DFT results

According to DFT (r2SCAN), CrV3O10 (P-4m2, #115) has a mean spins with what they induce (Cr) of 1 μB.